DFT results

Mn2FeTe3 in R-3c, +3% biaxial strain in the (0001) plane, other dimensions held | PBEsol (remark: doubtful) | magnetic moment 1.49 μB/atom
Ti3CN2 in C2/m, monoclinic | LDA | near-Fermi-level density of states (DOS, window half-width ≈ 0.4 eV) 0.358 states/eV per atom
HgSO4 in F-43m, cubic | WC | C11 51.69 GPa | C12 56.75 GPa | C44 -10.80 GPa
Y3Sc4InN8 in Pmmm, orthorhombic | PBEsol | softest optical mode frequency at q = 0 (negative if unstable) -92.63 cm^-1